Computed values

| Compound | Space group | Case | Functional | Remark | Result |
|---|---|---|---|---|---|
| rhombohedral Cl2GeY2 | R-3m, #166 | 2D form, 2 layers | vdW-DF | - | E_vac − E_CBM 4.0 eV |
| monoclinic HfNbSeTe3 | Pm, #6 | neutral antisite niobium on the tellurium sublattice (Nb_Te) (site 2 of 3), 24-atom cell, from the pure elements | r2SCAN+D3(BJ) | - | formation enthalpy 3.3 eV |
| La5NiTe2 | Pbam | (010) surface, 6.3 Å film | PBEsol | - | work function φ 2.9 eV |
| rhombohedral CaS8SrY4 | R3m, #160 | neutral sulfur vacancy (V_S) (next to 1 Sr and 3 Y), 28-atom cell | B1WC | - | calculated width of the largest electronic gap close to EF 2.141 eV; calculated occupied-unoccupied gap 1.189 eV |
| tetragonal Al2CoTa | P4/mmm, #123 | (110) face, 8.0 Å film | LDA | doubtful | work function φ 4.4 eV |
| hexagonal H3NdO3 | - | - | LDA+U+SOC | - | maximum atom-resolved spin moment 2.773 μB; largest absolute orbital contribution to an atom's magnetic moment 4.178 μB |
| monoclinic Na2Se3Zr | C2/m, #12 | (010) face, 12.0 Å film | r2SCAN | - | ionization potential (IP) 5.9 eV |
| hexagonal Al6CoGe2 | P-62m, #189 | (10-10) face, 5.7 Å film | r2SCAN | - | surface energy σ 0.8 J/m^2 |
| tetragonal AlCrMn | I4mm, #107 | vanadium at the chromium position, 1 in 9 | PBEsol | - | substitution energy E_sub -0.2 eV |
| tetragonal BaBiIn3 | I4mm, #107 | - | PBEsol | - | cell parameter a 4.880 Å; c 13.40 Å; density 7.190 g/cm3; mean NN distance 3.106 Å; separation of the closest pair of atoms 2.931 Å |
| monoclinic MgNi3 | C2/m, #12 | - | PBEsol+DMFT | - | largest screened d-shell local moment in the paramagnetic phase 0.227 μB; maximum equal-time d-shell moment 0.991 μB |
| tetragonal Co2NbSc | P4/mmm, #123 | (110) face, 6.4 Å film | PET-OMat-S (machine-learned potential) | - | surface energy σ 1.6 J/m^2 |
| orthorhombic Cu3InO2 | Cmce, #64 | (110) face, 4.6 Å film | PBEsol | - | calculated lowest direct bandgap 0.912 eV |
| Ti2NbIn | Fm-3m | - | PET-OMAD-S (machine-learned potential) | - | longitudinal acoustic velocity (polycrystalline average) 4.691 km/s; isotropic aggregate VS 1.896 km/s; ΘD (elastic) 246.6 K |
| cubic OTiZr3 | Pm-3m, #221 | neutral oxygen vacancy (V_O), 35-atom cell | PBEsol | - | density of states within about 0.4 eV of the Fermi energy 0.983 states/eV per atom |
| rhombohedral AgF6Na2Tl | R3, #146 | neutral antisite thallium on the sodium sublattice (Tl_Na) (site 2 of 2), 30-atom cell, from the pure elements | MACE-MPA-0 (machine-learned potential) | - | formation enthalpy 2.0 eV |
| RbScGeBr6 | P312 | (11-20) surface, 7.0 Å film | sX-LDA | - | E_vac − E_CBM 3.4 eV |
| AuAgSn2 | P21/m | (010) surface, 4.3 Å film | PBEsol | doubtful: the k-mesh, or the interpolation on it, may be too coarse | work function φ 4.4 eV |
| Ba2VN3 | Cmcm | neutral V vacancy, 36-atom cell, from the pure elements | PET-OMat-S (machine-learned potential) | - | formation enthalpy 11.2 eV |
| trigonal AsBiHg | P3m1, #156 | (11-20) face, 10.2 Å film | HSE06 | - | calculated electronic band gap 0.8 eV |
| cubic Cl6ReTl2 | Fm-3m, #225 | (111) face, 5.6 Å film | HISS | not the ground state | maximum atom-resolved spin moment 2.184 μB |
| rhombohedral Pb2SeSn2Te3 | R-3m, #166 | - | r2SCAN | - | average volume per atom 32 A^3/atom |
| trigonal Au3Ni2PdSn6 | P-3m1, #164 | - | r2SCAN | - | E_f -0.2 eV atom⁻¹ |
| orthorhombic LaO2 | Immm, #71 | (100) face, 11.1 Å film | PBEsol | - | calculated electronic band gap 1.4 eV |